Computed values

At the r²SCAN level, the point defect Heᵢ in tantalum nitride (TaN) [P6̄2m, #189] (other low-energy He position, 1 Ta + 3 N coordination, distance to nearest ideal Ta site 1.57 Å) shows a Bader charge on He of -0.14 e and a Bader atomic volume of helium of 3.1 Å³.
According to r²SCAN, He bound to the O vacancy in iridium oxide (IrO₂) [P4₂/mnm, #136] (He coordinated by 5 O and 2 Ir) has a Bader charge on He of -0.06 e and a Bader atomic volume of helium of 4.4 Å³.